Computed values

GGA-PBEsol predicts that HgAsP [R3m] has a V/N of 23.9 Å³/atom.